We ran transition-state theory on ωB97M-V//r²SCAN+rVV10 on the reaction N-H* + Ru(PhEt)(Et-chd) → N-Ru(PhEt)(Et-chd·H)* (Ru(PhEt)(Et-chd) = (1-ethyl-1,4-cyclohexadiene)(ethylbenzene)ruthenium) on amorphous Si3N4 with surface densities of 4.3 NH2 and 4.3 NH per nm² (at a gas pressure of 10 Pa, in a 1.16 nm² simulation cell) (remark: r2SCAN+rVV10 missed its lab check on sticking probabilities; a lower path may exist; crowded by its periodic images; its edge-sharing tetrahedra may be unusually reactive; one patch of a glass that a learned potential made; the path runs on past a lower product; the product can fall back, so it assumes a further step that takes 1 s; the slab has a lower form; with estimated vibrations) and found that its log10 of the net turnover frequency in s⁻¹ at 150 °C, neglecting competing reactions is -25.2, its log10 of the net turnover frequency in s⁻¹ at 250 °C, neglecting competing reactions is -23.4, its log10 of the net turnover frequency in s⁻¹ at 350 °C, neglecting competing reactions is -22.2 and its log10 of the net turnover frequency in s⁻¹ at 450 °C, neglecting competing reactions is -21.3.